Computed values

When the reaction La* + 3 F* + H2(g) → La vacancy + LaHF2(g) + HF(g) at a top La atom (originally bonded to 9 F) on (0001) LaF3 (lateral cell area of 1.33 nm²) is calculated with RPBE//r2SCAN+rVV10 (remark: r2SCAN+rVV10 missed its lab check on which materials etch), the overall reaction energy per atom removed is 5.44 eV. When the etch reaction 1/2 Al2O3(s) + 3 HCl(g) + 2 PMe3(g) → AlCl3(PMe3)2(g) + 1.5 H2O(g) of Al2O3 bulk phase (R-3c) is calculated with RPBE//r2SCAN+rVV10 (remark: only r2SCAN+rVV10 has a lab check's verdict), the overall reaction energy per atom removed is -1.07 eV. When the reaction Mg* + 2 Cl* + THF(g) → Mg vacancy + MgCl2(THF)(g) at a top Mg atom (originally bonded to 5 Cl) on MgCl2(10-14) (1.56 nm² cell) is calculated with r2SCAN+rVV10 (remark: not checked against measurements), the overall reaction energy per atom removed is 2.03 eV. We ran rev-vdW-DF2//r2SCAN+rVV10 on the reaction Hf* + 4 F* + 2 HNMe2(g) → Hf vacancy + HfF2(NMe2)2(g) + 2 HF(g) at a top Hf atom (originally bonded to already come out onto the surface, 6.3 Å from its site, and has 6 F) on HfO2(-111) (monoclinic, fluorinated surface, 18.3 F/nm²) (with surface reconstruction, 1.31 nm² surface cell) (remark: r2SCAN+rVV10 missed its lab check on which materials etch; the surface has many rebuilt forms, and lower ones may exist; the surface is metastable, as it has a lower form) and found that its overall reaction energy per atom removed is 4.41 eV.